## CoPtIr₂Ge₂Si₆ in Pm
vdW-DF results
remark: doubtful: it includes the strain energy of another functional's geometry
energy relative to the composition-weighted average of CoIrGeSi₃ and PtIrGeSi₃ in their R3m forms: 11.55 meV/atom